{"formula": "SrCaAg4Al4", "sg": "No. 74", "xc": "PET-MAD-S 1.6 (machine-learned potential)", "formation energy [eV/atom]": -0.25}